{"compound": "high-temperature tetragonal NbPO5", "system": "(100) slab, 12.9-Å-thick slab", "method": "SevenNet-0+D3(BJ) (machine-learned potential)", "surface energy per unit area [J/m^2]": 1.25}
{"compound": "TaVN2", "space_group": "Imm2", "system": "(100) slab, 5.7-Å-thick slab", "method": "SevenNet-l3i5 (machine-learned potential)", "surface energy per unit area [J/m^2]": 2.54}
{"compound": "NaAsF6", "space_group": "Fm-3m", "system": "(001) slab, 4.0-Å-thick slab", "method": "DFT (PBEsol)", "surface energy per unit area [J/m^2]": 0.09}
{"compound": "ThNiIn", "space_group": "P-62m", "system": "(10-10) surface, 12.5 Å film", "method": "DFT (PBEsol)", "surface energy per unit area [J/m^2]": 1.57}
{"compound": "CoNiF4", "space_group": "Cmmm", "system": "(010) slab, 10.0-Å-thick slab", "method": "DFT (PBE)", "surface energy per unit area [J/m^2]": 0.47}
{"compound": "ordered ZnS0.75Se0.25", "space_group": "Cm", "system": "(010) slab, 7.7-Å-thick slab", "method": "DFT (PBEsol)", "surface energy per unit area [J/m^2]": 0.42}
{"compound": "InBAs2", "space_group": "R3m", "system": "(11-20) slab, 5.7-Å-thick slab", "method": "revPBE+D3(BJ)", "surface energy per unit area [J/m^2]": 0.46}
{"compound": "Li4AgCuSb2", "space_group": "R3m", "system": "(11-20) slab, 11.5-Å-thick slab", "method": "DFT (PBEsol)", "remark": "doubtful: it includes the strain energy of another functional's geometry", "surface energy per unit area [J/m^2]": 0.59}
{"compound": "chalcopyrite CuGaSe2", "space_group": "I-42d", "system": "(110) surface, 4.0 Å film", "method": "rev-vdW-DF2", "remark": "doubtful: it includes the strain energy of another functional's geometry", "surface energy per unit area [J/m^2]": 0.43}
{"compound": "B2 ScRu", "system": "(110) slab, 9.0-Å-thick slab", "method": "LDA (VWN)", "remark": "doubtful: it includes the strain energy of another functional's geometry", "surface energy per unit area [J/m^2]": 2.20}
{"compound": "Na3I2Br", "space_group": "P-6m2", "system": "(11-20) slab, 4.3-Å-thick slab", "method": "r2SCAN+D4", "remark": "doubtful: it includes the strain energy of another functional's geometry", "surface energy per unit area [J/m^2]": 0.19}
{"compound": "CoNiAl2", "space_group": "Pmma", "system": "(100) surface, 6.1 Å film", "method": "MEAM (force field)", "surface energy per unit area [J/m^2]": 1.69}
{"compound": "MgZnO2", "space_group": "Cmmm", "system": "(010) surface, 11.7 Å film", "method": "SevenNet-l3i5+D3(BJ) (machine-learned potential)", "surface energy per unit area [J/m^2]": 3.19}
{"compound": "ZrTiSi2", "space_group": "P21/m", "system": "(010) surface, 3.7 Å film", "method": "PET-MAD-S 1.6 (machine-learned potential)", "surface energy per unit area [J/m^2]": 1.90}
{"compound": "Fe4CoNi2", "space_group": "R-3m", "system": "(0001) surface, 5.7 Å film", "method": "PET-OMat-S (machine-learned potential)", "surface energy per unit area [J/m^2]": 2.16}
{"compound": "rock-salt LiCl", "space_group": "Fm-3m", "system": "(001) surface, 15.4 Å film", "method": "PBE+D3", "surface energy per unit area [J/m^2]": 0.37}
{"compound": "AlAs", "system": "(110) slab, 14.1-Å-thick slab", "method": "MACE-MPA-0 (machine-learned potential)", "surface energy per unit area [J/m^2]": 0.65}
{"compound": "In2Al3As4Sb", "space_group": "R3m", "system": "(11-20) slab, 4.3-Å-thick slab", "method": "PET-OMat-S (machine-learned potential)", "surface energy per unit area [J/m^2]": 0.43}
{"compound": "ZrTiO4", "space_group": "C2/m", "system": "(100) surface, 18.2 Å film", "method": "DFT (PBEsol)", "surface energy per unit area [J/m^2]": 0.93}
{"compound": "NaCl-type SnSe", "system": "(110) slab, 6.3-Å-thick slab", "method": "SCAN", "surface energy per unit area [J/m^2]": 0.53}
{"compound": "ordered Cd0.5Hg0.5Te", "space_group": "P3m1", "system": "(11-20) slab, 6.9-Å-thick slab", "method": "LAK", "remark": "doubtful: it includes the strain energy of another functional's geometry", "surface energy per unit area [J/m^2]": 0.20}
{"compound": "orthorhombic MnP", "space_group": "Pnma", "system": "(001) slab, 5.8-Å-thick slab", "method": "DFT-LDA", "remark": "doubtful: it includes the strain energy of another functional's geometry", "surface energy per unit area [J/m^2]": 2.75}
{"compound": "TiS", "space_group": "P-6m2", "system": "(11-20) slab, 6.5-Å-thick slab", "method": "SevenNet-0 (machine-learned potential)", "surface energy per unit area [J/m^2]": 1.04}
{"compound": "wurtzite ZnS", "space_group": "P63mc", "system": "(11-20) surface, 7.7 Å film", "method": "PET-OMat-S+D3(BJ) (machine-learned potential)", "surface energy per unit area [J/m^2]": 0.62}